{"formula": "a-Al2O3 with a surface OH coverage of 7.2 per nm²", "case": "MoOCl4 adsorbed on a full inhibitor layer of acetylacetone (enol) (bound by Hacac + OH* → C5H7O2* + H2O; 3.6 per nm²), less one molecule per cell,, 1.11 nm² cell", "xc": "r2SCAN+rVV10", "remark": "a better pose may have been missed; one patch of a glass that a learned potential made; the slab has a lower form", "shortest chlorine–hydrogen distance, from the molecule to an inhibitor [Å]": 2.65, "vertical distance of the precursor's Mo above the undisturbed layer's highest heavy atom [Å]": 0.4, "net charge of the adsorbed molecule by Bader charge analysis [e]": -0.40}
{"formula": "clean W(110)", "case": "MoCl5 adsorbed on a full inhibitor layer of ethanol (bound by EtOH → C2H5O* + ½ H2; 6.7 per nm²), less one molecule per cell,, 1.48 nm² cell", "xc": "r2SCAN+rVV10", "remark": "it binds more strongly between the inhibitors; the adsorbed precursor is ionized, so this holds only at about one per cell; the reference layer relaxed to a lower form", "shortest chlorine–hydrogen distance, from the molecule to an inhibitor [Å]": 2.68, "vertical distance of the precursor's Mo above the undisturbed layer's highest heavy atom [Å]": 2.1, "net charge of the adsorbed molecule by Bader charge analysis [e]": -0.89}
{"formula": "clean Mo(110)", "case": "MoCl5 adsorbed on a full inhibitor layer of butanoic acid (bound by nPrCOOH → C4H7O* + O* + ½ H2; 3.9 per nm²), 1.54 nm² cell", "xc": "r2SCAN+rVV10", "remark": "the adsorbed precursor is ionized, so this holds only at about one per cell", "shortest chlorine–hydrogen distance, from the molecule to an inhibitor [Å]": 2.64, "vertical distance of the precursor's Mo above the undisturbed layer's highest heavy atom [Å]": 1.1, "net charge of the adsorbed molecule by Bader charge analysis [e]": -0.61}
{"formula": "pristine TiN(100)", "case": "TiCl4 adsorbed on a full inhibitor layer of butanethiol (bound by BuSH → C4H9S* + ½ H2; 5.6 per nm²), less one molecule per cell,, 1.78 nm² cell", "xc": "r2SCAN+rVV10", "remark": "its electronic state is in doubt; the reference layer relaxed to a lower form", "shortest chlorine–hydrogen distance, from the molecule to an inhibitor [Å]": 2.87, "vertical distance of the precursor's Ti above the undisturbed layer's highest heavy atom [Å]": 2.4, "net charge of the adsorbed molecule by Bader charge analysis [e]": -0.21}
{"formula": "a-TiO2 with a surface OH coverage of 4.1 per nm²", "case": "MoCl5 adsorbed on a full inhibitor layer of butylphosphonic acid (bound by BuPO3H2 + OH* → PC4H10O3* + H2O; 3.4 per nm²), less one molecule per cell,, 1.46 nm² cell", "xc": "r2SCAN+rVV10", "remark": "one patch of a glass that a learned potential made; the reference layer relaxed to a lower form", "shortest chlorine–hydrogen distance, from the molecule to an inhibitor [Å]": 2.17, "shortest molybdenum–oxygen distance, from the molecule to an inhibitor [Å]": 2.03, "vertical distance of the precursor's Mo above the undisturbed layer's highest heavy atom [Å]": 1.5, "net charge of the adsorbed molecule by Bader charge analysis [e]": -0.16}
{"formula": "a-SiO2 with a surface OH coverage of 4.1 per nm²", "case": "MoCl5 adsorbed on a full inhibitor layer of trimethoxy(phenyl)silane (bound by SiPh(OMe)3 + H* → SiC8H11O2* + CH4O; 2.1 per nm²), 1.45 nm² cell", "xc": "r2SCAN+rVV10", "remark": "one patch of a glass that a learned potential made; the slab has a lower form", "shortest chlorine–hydrogen distance, from the molecule to an inhibitor [Å]": 2.70, "vertical distance of the precursor's Mo above the undisturbed layer's highest heavy atom [Å]": -0.6, "net charge of the adsorbed molecule by Bader charge analysis [e]": -0.03}
{"formula": "Cu2O(100) with 5.6 bridging OH per nm² (a model of copper's native oxide)", "case": "MoCl5 adsorbed on a full inhibitor layer of butanethiol (bound by BuSH + OH* → C4H9S* + H2O; 5.6 per nm²), 1.43 nm² cell", "xc": "r2SCAN+rVV10", "remark": "the adsorbed precursor is ionized, so this holds only at about one per cell", "shortest chlorine–hydrogen distance, from the molecule to an inhibitor [Å]": 2.68, "vertical distance of the precursor's Mo above the undisturbed layer's highest heavy atom [Å]": 2.9, "net charge of the adsorbed molecule by Bader charge analysis [e]": -0.49}
{"formula": "clean Cu(111)", "case": "TaCl5 adsorbed on a full inhibitor layer of aniline (bound by aniline → C6H6N* + ½ H2; 5.4 per nm²), 1.48 nm² cell", "xc": "r2SCAN+rVV10", "shortest chlorine–hydrogen distance, from the molecule to an inhibitor [Å]": 2.78, "vertical distance of the precursor's Ta above the undisturbed layer's highest heavy atom [Å]": 3.7, "net charge of the adsorbed molecule by Bader charge analysis [e]": -0.14}